First-principles data

| Formula | Symmetry | System | Theory | Result |
|---|---|---|---|---|
| stannite Cu2ZnSiTe4 | I-42m, #121 | under biaxial strain of -1.2% in the (100) plane | PBEsol | energy relative to the unstrained cell 1.795 meV/atom; mean in-plane stress, positive in tension -0.934 GPa |
| D019 WCo3 | P63/mmc | -2% biaxial strain in the (0001) plane | EAM (force field) | energy relative to the unstrained cell 13.26 meV/atom; mean in-plane stress, positive in tension -9.224 GPa |
| Bi1 I6 In1 Rb2 | R-3, #148 | under biaxial strain of -1.2% in the (11-20) plane | PBEsol | energy relative to the unstrained cell 0.665 meV/atom; mean in-plane stress, positive in tension -0.192 GPa |
| magnesium orthogermanate | Fd-3m, #227 | uniaxial strain ∥ [001]: -3% | PBEsol | energy relative to the unstrained cell 6.084 meV/atom; uniaxial stress, positive in tension -6.258 GPa |
| Ge3O4 | P21/c | +1.5% uniaxial strain along [001] | rVV10 | energy relative to the unstrained cell 1.018 meV/atom; uniaxial stress, positive in tension 1.665 GPa |
| Al3 Ga1 In1 N5 | R3m, #160 | under biaxial strain of +1.5% in the (0001) plane | PBEsol | energy relative to the unstrained cell 6.260 meV/atom; mean in-plane stress, positive in tension 5.778 GPa |
| Al1 In1 Mo2 O8 | P-3m1, #164 | +1% (0001) biaxial strain, out-of-plane dimension fixed | PBEsol | energy relative to the unstrained cell 1.862 meV/atom; mean in-plane stress, positive in tension 1.825 GPa |
| ScAl3N4 | Pm | +2% biaxial strain in the (100) plane | r2SCAN | energy relative to the unstrained cell 9.160 meV/atom; mean in-plane stress, positive in tension 6.396 GPa |